Computed values

When the reaction TaBr4⁺(g) → TaBr3(g) + Br⁺(g) is calculated with ωB97M-V//ωB97X-D3(BJ) (remark: not checked against measurements; a ground state's spin is unsure), the dissociation energy at 0 K is 8.36 eV. When the gas-phase dissociation Zr(MeCp)2⁺ → Zr(MeCp)⁺ + MeCp is calculated with ωB97M-V//ωB97X-D3(BJ) (remark: not checked against measurements), the dissociation energy at 0 K is 5.11 eV. When the dissociation of gas-phase SOF4⁺ into SOF3⁺ and F is calculated with ωB97M-V//ωB97X-D3(BJ) (remark: not checked against measurements), the dissociation energy at 0 K is 0.21 eV. When Ir⁻ formation from gas-phase IrO⁻ by oxygen atom loss is calculated with ωB97M-V//ωB97X-D3(BJ) (remark: not checked against measurements; includes a large, rough spin-orbit shift), the dissociation energy at 0 K is 5.04 eV.